Computed values

| Crystal | Symmetry | System | Theory | Remark | Result |
|---|---|---|---|---|---|
| gas-phase reaction Si(CH3)3(NHSi(CH3)3) + SiH3NHSiH3 → Si(CH3)3(N(SiH3)2) + Si(CH3)3(NH2) | - | second reactant: a molecular model of an imide bridge; surface modeled: silicon nitride | transition-state theory with Eckart tunneling on PBE0-D3(BJ)//ωB97X-D3(BJ) | not checked against measurements | base-10 logarithm of the limiting high-pressure rate constant k∞ in cm³ molecule⁻¹ s⁻¹ at 100 °C -35.7; base-10 logarithm of the limiting high-pressure rate constant k∞ in cm³ molecule⁻¹ s⁻¹ at 200 °C -31.8; base-10 logarithm of the limiting high-pressure rate constant k∞ in cm³ molecule⁻¹ s⁻¹ at 300 °C -29.2; base-10 logarithm of the limiting high-pressure rate constant k∞ in cm³ molecule⁻¹ s⁻¹ at 400 °C -27.4 |
| bare NiSi(010), in the setting Pnma, whose b is the shortest axis | - | surface Si atom (bonded to 4 Ni and Si, and to O of the adsorbate; 0.1 Å above the adsorbate-free surface's top heavy atom) beside intact adsorbed HCOOH, coverage 0.89 per nm² | RPBE ΔSCF on r²SCAN+rVV10 geometries | its lab check passed, but had no case like this; the thin slab distorts; the surface is metastable, as it has a lower form | EB(Si 2p3/2) (EF = 0, calibrated to one experimental line) 99.94 eV; Si 2p3/2 CLS relative to the substrate component 0.26 eV |
| HF on the monoclinic ZrO₂(1̄11) facet, hydroxylated with 2.3 terminal and 2.3 bridging OH per nm² and carrying 2.3 H₂O per nm² | - | not dissociated, surface concentration 0.75E14 cm-2 | HSE06-D3//r²SCAN+rVV10 | not checked against measurements; at best metastable, as a reacted form is lower in r2SCAN+rVV10 | adsorption energy E_ads (negative = exothermic) -0.80 eV |
| trigonal Te | P3₁21 | interstitial Ru (Ruᵢ) | HSE06 | a lower state may be missing; a charge may not be stable; this method missed its lab check | most positive stable charge state 2 e |
| Si(100)-(2×1), with one H on each dimer atom | - | etch step (*O)(*Si)(*SiH)SiF + HF(g) → (*Si)(*SiH)SiF2···*OH (HF adding across the Si-O back bond; O inserted in one of its back bonds), 1.18 nm² cell | RPBE//r²SCAN+rVV10 | not checked against measurements | reactant adsorption energy (negative if bound) -0.08 eV; E(product) − E(separated reactants) 0.73 eV; reaction energy E_rxn of product formation at the best site located, referenced to infinitely separated reactants 0.54 eV |
| an isolated pair of neutral Mg and Ba atoms | - | lowest electronic state found, head-on collision, by centre-of-mass energy | scalar-relativistic ωB97M-V | not checked against measurements | r_min at 1000 eV 0.541 angstrom; r_min at 3000 eV 0.3623 angstrom |
| Zn(HO₂)₃(H₂O)₂⁻ (aq) | - | trigonal bipyramidal, singlet, ligand bound by 3 O, protonated at O ×3; ligand, in any protonation state: peroxide | ωB97M-V/SMD//B3LYP-D4 with no outer waters | - | HOMO energy -9.004 eV; orbital energy of the possibly diffuse LUMO 0.729 eV; continuum-model energy of solvation -331.6 kJ mol⁻¹; dipole moment about the center of mass 2.03 D |
| interstitial hydrogen in amorphous InGaZnO₄ | - | mean of 10 sites, each with 2 Zn nearest neighbours | HSE06 | a learned potential made the glass; probably too shallow; leaves out levels buried in the valence band | occupied Kohn–Sham level of H with respect to the conduction-band bottom at charge -1 -1.93 eV |